First-principles data

MgO (Fm-3m), N on O's site next to interstitial H, charge -1, spin 1/2, about Cs symmetry, nucleus: Mg with 1 H at 1.85 Å, 1 N at 2.03 Å and 5 O at 2.09 to 2.26 Å, 1.85 Å from the atom with the most spin | HSE06 (remark: this charge is never the stable one) | magnesium-25 quadrupole coupling constant eQV_zz/h: -10.0 MHz | quadrupole asymmetry parameter: 0.14 | integrated spin magnetization in the atom's Voronoi volume: 0.000 electrons | spin-up minus spin-down p occupation in the atom's PAW sphere: 0.001 electrons | d-projected spin magnetization within the atom's PAW sphere: 0.002 electrons